First-principles data

According to r²SCAN ΔSCF on r²SCAN+rVV10 geometries, a surface Si atom (bonded to N and 2 Si, and to F of the adsorbate; 1.7 Å below the adsorbate-free surface's top heavy atom) beside reacted SF6 (split into F4S (with no bond to the surface) and 2 × F (on Si)) on Si(100)-(2×1) with every dimer capped by one NH2 and one H, the NH2 groups aligned on one side of the row (surface coverage 0.85 nm⁻²) (remark: its lab check passed, but had no case like this; other products may be lower) has a Si 2p3/2 BE (vs. E_vac of the adsorbate-free surface, one-point calibration to experiment) of 105.02 eV, a Si 2p3/2 core-level shift with respect to the substrate line of 1.77 eV, a Si 2p3/2 XPS shift due to initial-state effects, measured from the substrate's own peak of 1.03 eV and a final-state contribution to the Si 2p3/2 core-level shift relative to the substrate peak of 0.74 eV.
At the r²SCAN ΔSCF on r²SCAN+rVV10 geometries level, a Si atom (in C3H9Si; bonded to 3 C, and to O of the surface) of the adsorbed product of the step O-H* + SiMe3(NMe2) → O-SiMe3* + HNMe2 on hydroxylated α-Al2O3(0001) substrate with 5.1 × 10¹⁴ terminal and 5.1 × 10¹⁴ bridging OH groups per cm² (surface coverage 0.73 nm⁻²) (remark: its lab check passed, but had no case like this; the product may have lower forms) shows a Si 2p3/2 BE (vs. E_vac of the adsorbate-free surface, one-point calibration to experiment) of 105.73 eV.
According to HSE06 ΔSCF on r²SCAN+rVV10 geometries, a Si atom (in ClH2Si; bonded to 2 H and Cl, and to 2 O of the surface) of the adsorbed product of the step O-H* + SiH2Cl2 → O-SiH2Cl* + HCl on OH-terminated m-ZrO2(-111) (4.5 bridging OH nm⁻²) (surface coverage 0.75 nm⁻²) (remark: its lab check passed, but had no case like this; the product may have lower forms) has a Si 2p3/2 BE (vs. E_vac of the adsorbate-free surface, one-point calibration to experiment) of 106.25 eV.
According to r²SCAN ΔSCF on r²SCAN+rVV10 geometries, a surface Si atom (bonded to 3 N, and to Cl of the adsorbate; 0.3 Å below the adsorbate-free surface's top heavy atom; one of 3 alike) beside reacted Si2Cl6 (split into Cl4Si2 (on N and Si) and 2 × Cl (on Si)) on bare β-Si3N4(0001) (coverage 0.67 per nm²) (remark: its lab check passed, but had no case like this; the surface is metastable, as it has a lower form; other products may be lower) has a Si 2p3/2 BE (vs. E_vac of the adsorbate-free surface, one-point calibration to experiment) of 107.02 eV, a Si 2p3/2 core-level shift with respect to the substrate line of 0.21 eV, a Si 2p3/2 XPS shift due to initial-state effects, measured from the substrate's own peak of 0.26 eV and a final-state contribution to the Si 2p3/2 core-level shift relative to the substrate peak of -0.05 eV.
According to RPBE ΔSCF on r²SCAN+rVV10 geometries, a surface Si atom (bonded to 3 Co and 3 Si, and to F of the adsorbate; 0.1 Å below the adsorbate-free surface's top heavy atom) beside intact adsorbed MoF6 on clean CoSi2(111) surface with Si–Co–Si trilayer termination (surface coverage 0.91 nm⁻²) (remark: its lab check passed, but had no case like this; partly dissociated, with a bond stretched by over 18%; at best metastable, as a reacted form is lower) has a Si 2p3/2 BE (vs. E_F, one-point calibration to experiment) of 100.06 eV and a Si 2p3/2 core-level shift with respect to the substrate line of 0.56 eV.
At the PBEsol ΔSCF on r²SCAN+rVV10 geometries level, a Si atom (in C6H16NSi; bonded to 2 H and N, and to 4 Cu of the surface) of reacted SiH3(NiPr2) (split into C6H16NSi (on Cu) and H (on Cu)) on bare Cu(100) surface (surface coverage 0.99 nm⁻²) (remark: its lab check passed, but had no case like this; other products may be lower) shows a Si 2p3/2 BE (vs. E_F, one-point calibration to experiment) of 100.18 eV.